{"compound": "NbVCo2", "space_group": "P4/mmm, tetragonal", "system": "(110) slab, 7.8 Å thick", "method": "DFT (PBEsol)", "surface energy [J/m^2]": 2.51}